Simulation summary

[r2SCAN+rVV10] clean InP(110), reaction MoO2Cl2 → MoO2Cl* + Cl* (dissociative adsorption), lateral cell area of 1.47 nm²: length of the new Mo-P bond in the product = 2.35 Å, length of the new Cl-In bond in the product = 2.38 Å